Computed values

compound & space group & method & remark & result \\
\hline
Ba2Ca6Zn3Ag & I4mm & r2SCAN+SOC & doubtful: it includes the strain energy of another functional's geometry & ΔHf -0.15 eV per atom \\
In₄Ag₂Sc & P4/mmm, tetragonal & HSE06 & - & electronic density of states near the Fermi level (within about 0.2 eV) 0.317 states/eV per atom \\
LiAgIn2S4 & I-4 & PET-MAD-S 1.6 (machine-learned potential) & without LO-TO splitting & maximum zone-center phonon frequency (no LO-TO splitting) 351 cm^-1 \\
In₂RhIr & Pmmm, orthorhombic & SOGGA & - & mean atomic volume 16.2 A^3/atom \\